## H at an interstitial site in amorphous Ga-Zn oxide (Ga:Zn = 1:5 at. ratio), 150-atom model no. 7
HSE06 + transition-state theory with r²SCAN prefactors results
remark: a learned potential made the glass; the activation energy is too high, to judge by measurements
log10 of the defect diffusion coefficient in cm²/s for charge state +1 at 100 °C: -19.2
log10 of the defect diffusion coefficient in cm²/s for charge state +1 at 200 °C: -15.4
log10 of the defect diffusion coefficient in cm²/s for charge state +1 at 300 °C: -12.9
log10 of the defect diffusion coefficient in cm²/s for charge state +1 at 400 °C: -11.1

## silicon carbide (space group P6$_{3}$mc, No. 186), single Shockley stacking fault (1SSF) (4,2) on the (0001) plane, 6H structure, Zhdanov numbers read going to the Si-terminated face, +3% strain perpendicular to the plane (tension positive), mechanical work at that constant stress taken into account
HSE06 on r²SCAN geometries results
remark: not checked against measurements
planar fault energy: 1.9 mJ/m²